- diamond (carbon), Mg at a substitutional site (MgC), charge +1, spin 3/2, about Td symmetry, nucleus: C with 4 C at 1.52 to 1.55 Å, 2.31 Å from the atom with the most spin, mean of 12 alike: DD-PBE0 on HSE06 geometries ¹³C isotropic hyperfine parameter a_iso 8.83 MHz, ¹³C anisotropic hyperfine parameter b (A∥ = a + 2b) 1.93 MHz, net spin within the atom's Voronoi cell 0.041 electrons
- Ge–O bond scission by HCl in water for Ge(GeH3)3–OH (a cluster model of Ge), 3 additional explicit water molecules, 1 M preassociated etchant, direct pathway without adduct formation: ωB97M-V/C-PCM//B3LYP-D4 (remark: this method missed its lab check) ΔG(separated reactants → reactant complex) at 25 °C 14.1 kJ mol⁻¹, G(TS) − G(separated reactants) for Ge–Cl bond making, Ge–O bond breaking and 2 H transfers at 25 °C 29.5 kJ mol⁻¹, G_rel of the product complex (25 °C, reference: infinitely separated reactants) -18.1 kJ mol⁻¹
- bare Ru(0001) versus amorphous Si3N4 with 4.3 NH2 and 4.3 NH per nm², initial uptake of tricarbonyl(2,3-dimethylbutadiene)ruthenium after the inhibitor acetic acid (100 Pa; a layer with a one-molecule gap in each cell wherever it stays), precursor at 10 Pa: transition-state theory on r2SCAN+rVV10 (no better than guessing on published processes) (remark: this method missed its lab check on sticking probabilities; first steps on ideal surfaces, not a film's selectivity; one patch of a glass that a learned potential made; the slab has a lower form; this approach missed its lab check on selectivity; uptake on Ru(0001) is rough; uptake on Si3N4 is rough) log10 of the uptake rate ratio of Ru(0001) to Si3N4 at 350 °C -4.8
- clean Rh(111), O atom (bonded to O, and to Rh of the surface) of intact adsorbed O2, adsorbed at an areal density of 1.01/nm²: RPBE ΔSCF on r2SCAN+rVV10 geometries (remark: not checked against measurements) ΔBE(O 1s) vs. O bonded to 2 H in gas-phase H2O, after adding the work function Φ of the adsorbate-free surface -4.40 eV
- CH2NC(CH3)NC* → CHNC(CH3)NC* + H* on Ir(111): rev-vdW-DF2 d(C–H) at the transition state for the bond being cleaved 1.45 Å, magnitude of the TS imaginary frequency with the slab atoms held fixed 665 cm^-1, net atomic Bader charges summed over the adsorbate in the transition state -0.55 e, ZPE difference between transition state and initial state -0.14 eV
- Al3Ti on Al-terminated Al3Ti(110) (thermal ALD, pulse order: TiCl4, Al(CH3CH(CH2)CH3)3), doses: 10 Pa for 2 s then 100 Pa for 10 s, with 5 s purges: a mean-field microkinetic model on r2SCAN+rVV10//rev-vdW-DF2 (worse than guessing on published processes) (remark: this model missed its lab check) lowest deposition temperature within the ALD window, scanned from 50 to 400 °C 125 °C, maximum ALD window temperature in a 50–400 °C scan 125 °C
- rhodium aluminide [Pm-3m], anti-phase boundary on the (110) plane, fault vector 1/2[1-11], laterally relaxed away from the ideal geometry, at 2% biaxial compression in the fault plane: r²SCAN (remark: this method missed its lab check) planar fault energy 695 mJ/m²
- SnS-type monolayer of SnSe in its polar form, doped by two symmetric gates, carriers at 300 K, atoms held fixed: r2SCAN+rVV10 (remark: not checked against measurements; rough if the carriers fill a light pocket) μ − E_VBM at an areal hole density of 10×10¹³ cm⁻² -303 meV, μ − E_VBM at an areal hole density of 3×10¹³ cm⁻² -139 meV, μ − E_VBM at an areal hole density of 1×10¹³ cm⁻² -62 meV, electron chemical potential referenced to the conduction band minimum (CBM) at n2D = 1×10¹³ cm⁻² 65 meV, electron chemical potential referenced to the conduction band minimum (CBM) at n2D = 3×10¹³ cm⁻² 115 meV
- amorphous InGaZnO4 of low density (4.75 g/cm³), Ga atom (bonded to 4 O; 3.23 Å from the defect) at an O vacancy (charge +2; the missing O was bonded to 3 In; nearest metals In at 2.3 Å, In at 2.5 Å, In at 2.7 Å, Ga at 3.2 Å and Ga at 3.6 Å): r²SCAN (remark: not checked against measurements; a learned potential made the glass; without the cell's charged background, about 0.2 eV higher per unit of positive charge; with the core hole its sign may differ) Ga 1s binding energy shift without final-state effects, relative to the Ga average in the defect-free film 0.10 eV, initial-state Ga 1s core-level shift (CLS) from the same atom's binding energy in the pristine structure 0.03 eV
- second intermediate (IM2) in the aqueous-phase, H3PO4-promoted hydrolysis of the Si-N bond of silicon nitride modeled as the cluster Si(NH2)3-NHSi(NH2)3, 3 further explicit waters, etchant at 1 mol/L, associative path; at this point: adduct: ωB97M-V/SMD//B3LYP-D4 Wiberg bond order (WBO) of the silicon–nitrogen bond to the leaving group 0.66, IAO charge on the central Si atom 1.72 e, net atomic charge of the leaving N from IAO population analysis -1.20 e, Wiberg index of the Si–O bond just formed 0.56
- aluminum phosphide [F-43m], shear displacement of 1/2[1-10] across the (111) slip plane, glide-set plane: LDA on r2SCAN geometries (remark: not checked against measurements) unstable stacking energy, atoms relaxed laterally as well as along the fault normal 1463 mJ/m²
- Pd3Tl2Se2 [R-3m], r²SCAN geometry: r2SCAN + spin-orbit coupling specific Sharvin conductance, (0001) plane 0.275 ×10¹⁵ S/m², specific Sharvin conductance, (10-10) plane 0.298 ×10¹⁵ S/m², specific Sharvin conductance, (11-20) plane 0.302 ×10¹⁵ S/m², specific Sharvin conductance, (10-11) plane 0.286 ×10¹⁵ S/m²
- gas-phase reaction BMe3(OMe2) → BMe3 + Me2O: ωB97M(2)//PBE0-D3(BJ) (remark: this method missed its lab check) bond strength as the dissociation enthalpy at T = 298 K 23.1 kJ mol⁻¹
- substitutional Sb on the Si site at the Si-terminated CoSi2(111)/Ru(0001) coincidence interface, Γ = 1/0.86 atoms/nm², 7:13 interface supercell, twisted by 5.2°, Ru lattice strained 2% and 2%: RPBE (remark: not checked against measurements; an idealized interface, with no sites tried inside the Ru) minimum segregation energy over all sites, relative to a substitutional site in bulk CoSi2 (negative if bound) -0.40 eV
- antipolar orthorhombic (Pbca) HfO2 with Ba on 3.12% of the cation sites and compensating vacancies on 1.56% of the O sites, clamped to the polar phase's (111) plane at -1% biaxial strain, in its own lowest orientation, one quasi-random Hf31BaO63 cell: HSE06 on r2SCAN+rVV10 geometries (remark: not checked against measurements) energy above the polar Pca2_1 film -22.6 meV per formula unit
- IrAl [Pm-3m], freestanding (110) thin film (t = 1.48 nm), 7 ML thick: RPBE on rescaled r2SCAN geometries density of states at the Fermi level 0.283 states/(eV atom)